First-principles data

Ti6C5 [C2/m, #12] / isotropic Eliashberg theory in r2SCAN / superconducting temperature by isotropic Eliashberg theory in r2SCAN 0.0 K
HfZrCu2Ga2 [P-6m2, #187] / isotropic Eliashberg theory in r2SCAN / superconducting temperature by isotropic Eliashberg theory in r2SCAN 0.0 K
hexagonal C40 titanium disilicide / isotropic Eliashberg theory in r2SCAN / superconducting temperature by isotropic Eliashberg theory in r2SCAN 0.1 K
Zr3ZnO [Cmcm, #63] / isotropic Eliashberg theory in r2SCAN / superconducting temperature by isotropic Eliashberg theory in r2SCAN 1.3 K